Computed values

When CsLuScF7 (space group Amm2, No. 38) is calculated with HSE, the theoretical energy gap is 8.3 eV.
When Ir2NiCuAl4 (space group Cmmm) is calculated with AM05, the ΔH_f is -0.7 eV/atom.